First-principles data

Calculations on monoclinic CuNi$_{3}$P$_{8}$ [No. 10] (spin-restricted) with r²SCAN yield a density of 4.79 g/cm3, a crystal binding energy relative to isolated atoms of 4.04 eV atom⁻¹ and an electronic density of states at the Fermi level N(E$_{F}$) of 0.302 per eV per atom. With r²SCAN, we obtain for K4Pr2TeSe2S4 [P2] a density of 3.64 g/cm3 and an energy relative to competing phases of 24 meV per atom. Calculations on Hg2PoTe [Cmmm] with r2SCAN+rVV10 yield a density of 7.97 g/cm3, an energy relative to competing phases of 70 meV per atom, a crystal binding energy relative to isolated atoms of 1.64 eV atom⁻¹ and an electronic density of states at the Fermi level N(E$_{F}$) of 0.01 per eV per atom. With r²SCAN, we obtain for trigonal Mn$_{2}$NRu$_{4}$ [No. 164] a density of 10.31 g/cm3, an energy relative to competing phases of 47 meV per atom, a crystal binding energy relative to isolated atoms of 5.38 eV atom⁻¹ and an electronic density of states at the Fermi level N(E$_{F}$) of 0.72 per eV per atom. Calculations on chalcopyrite CuBSe2 [I-42d] with r²SCAN yield a density of 5.71 g/cm3, an energy relative to competing phases of 42 meV per atom and a crystal binding energy relative to isolated atoms of 3.97 eV atom⁻¹. Calculations on cubic IrScTe [No. 216] with r²SCAN yield a density of 9.69 g/cm3, an energy relative to competing phases of 73 meV per atom, a crystal binding energy relative to isolated atoms of 5.48 eV atom⁻¹ and an electronic density of states at the Fermi level N(E$_{F}$) of 0.00 per eV per atom. Calculations on orthorhombic As$_{4}$CaGd$_{2}$Th [No. 65] with r2SCAN+rVV10 yield a density of 7.02 g/cm3, a crystal binding energy relative to isolated atoms of 5.34 eV atom⁻¹ and an electronic density of states at the Fermi level N(E$_{F}$) of 0.012 per eV per atom. With r²SCAN, we obtain for triclinic La$_{2}$Ni$_{2}$O$_{12}$PbRu$_{2}$Sr [No. 1] a density of 7.41 g/cm3, an energy relative to competing phases of -2 meV per atom and a crystal binding energy relative to isolated atoms of 5.52 eV atom⁻¹.